DFT results

When the (100) surface of TiSiO4 (Cmmm) (9.5 Å film) is calculated with DFT-PBE, the mean distance to the nearest neighbour is 1.791 Å, the distance between the film's outermost nuclei is 8.780 Å and the shortest distance between two atoms is 1.699 Å.